## *CH3CH → *CH3C + *H over Ru(10-11)
optB88-vdW//rev-vdW-DF2 results
remark: the same calculation in rev-vdW-DF2 missed its lab check
transition-state energy relative to the adsorbed reactant: 0.07 eV